DFT results

We ran HSE06 on a mercury dopant on an indium site in c-In2O3 (charge 0, spin 1/2, on the In site with 6 O at a mean 2.19 Å, about C2 symmetry, nucleus: In with 6 O at 2.14 to 2.23 Å, 4.35 Å from the atom with the most spin, mean of 2 alike) and found that its C_Q(¹¹⁵In) is -138 MHz, its asymmetry parameter of the electric-field-gradient (EFG) tensor is 0.82, its net unpaired spin inside the atomic Voronoi polyhedron is -0.002 electrons, its site-projected net spin of s character (PAW sphere) is -0.001 electrons and its site-projected net spin of p character (PAW sphere) is -0.001 electrons.